Calculated properties

[r²SCAN+rVV10] zinc-blende CdTe (space group F-43m), Zr on Cd's site (remark: the spin is unsure): unpaired electrons (charge +2) = 0.0, unpaired electrons (charge +1) = 1, unpaired electrons (charge 0) = 2, local moment on the Zr atom (charge +1, in its PAW sphere) = 0.65 μB, local moment on the Zr atom (charge 0, in its PAW sphere) = 1.14 μB
[r²SCAN on HSE06 geometries] monoclinic hafnium oxide (space group P21/c), Bi dopant on a Hf site (Bi_Hf), charge 0, spin 1/2, about C1 symmetry, nucleus: O with 2 Hf at 2.06 to 2.07 Å and 1 Bi at 2.19 Å, 2.19 Å from the atom with the most spin (remark: this charge is never the stable one): net spin on the atom (in its Voronoi cell) = 0.079 electrons
[LAK on r²SCAN geometries] amorphous Ga-Zn mixed oxide with a molar Ga-to-Zn ratio of 1:2, Zn atom (bonded to 5 O; 3.04 Å from the defect) at an O vacancy (charge +2; the missing O was bonded to 2 Ga and 1 Zn; nearest metals Zn at 2.8 Å, Ga at 2.9 Å, Ga at 3.0 Å, Zn at 3.0 Å and Ga at 3.3 Å) (remark: such values missed their lab check; a learned potential made the glass; includes a lasting rearrangement of the glass; the sign means little, as η is near 1): quadrupole coupling C_Q of ⁶⁷Zn = 16.4 MHz
[HSE06 hybrid DFT] ZB indium phosphide, Pd dopant on an In site (Pd_In), in its lowest form at each charge (remark: the same atoms are lower as another defect; the spin is unsure): transition level above the valence band top at a hydrostatic volume change of -1.5% (+1/0) = 0.085 eV, transition level above the valence band top at a hydrostatic volume change of +1.5% (+1/0) = 0.083 eV, transition level above the valence band top at -2% biaxial strain in the (001) plane in the most favourable orientation (+1/0) = 0.082 eV, transition level above the valence band top at +2% biaxial strain in the (001) plane in the most favourable orientation (+1/0) = 0.075 eV, transition level above the valence band top at -1% strain under uniaxial stress along [110] in the most favourable orientation (+1/0) = 0.079 eV, transition level above the valence band top at +1% strain under uniaxial stress along [110] in the most favourable orientation (+1/0) = 0.081 eV
[HSE06 hybrid DFT] ordered Hf0.5Zr0.5O2 (space group Pc), Ti–Sr defect pair (Ti_Hf–Sr_Hf), polar orthorhombic phase, Hf and Zr in alternate (001) planes, charge -1, spin 1/2, about C1 symmetry, nucleus: Zr with 7 O at 2.02 to 2.30 Å, 3.97 Å from the atom with the most spin (remark: this charge is never the stable one; the isotropic part lacks core polarization): axial ⁹¹Zr hyperfine coupling b (A∥ = a + 2b) = -5.29 MHz
[ωB97M-V//ωB97X-D3(BJ)] gaseous CrO2(OEt)2, name: diethoxodioxochromium (remark: the ion is at best metastable): change in the cation's energy on relaxing from the neutral's geometry = -0.50 eV
[LAK on r²SCAN geometries] amorphous Ga-Zn mixed oxide with a molar Ga-to-Zn ratio of 1:1, Ga atom (bonded to 4 O at 1.85 to 1.87 Å), defect-free, quenched sample 5 (remark: such values missed their lab check; a learned potential made the glass): quadrupole coupling C_Q of ⁷¹Ga = 7.1 MHz
[ωB97M(2) with measured sublimation enthalpies and rev-vdW-DF2's formation energy of the solid] reaction Ni(dmap)2(g) + 9/2 AlH3(N(CH3)3)(g) → NiAl3(s) + 3/2 AlH2(dmap)(g) + 1/2 Hdmap(g) + 9/2 N(CH3)3(g) + 5 H2(g), Hdmap: 1-dimethylamino-2-propanol, dmap: 1-dimethylamino-2-propoxide (remark: the same calculation in ωB97M-V missed its lab check): reaction enthalpy at 298 K = -2.30 eV